We ran DFT-PBE on B4N3P in Cm and found that its electron band mass is 0.45 m_0.

We ran DFT-PBE on ordered Cd0.5Zn0.5SiO3 in R3 (+2% uniaxial strain parallel to [1-100]) and found that its electron band mass is 0.31 m_0.